PBE+D2 predicts that ordered TiNCl₀.₅Br₀.₅ in Pmm2, orthorhombic (biaxial ε∥ = -0.75%, (001) plane) has a computed Eg (direct) of 0.657 eV.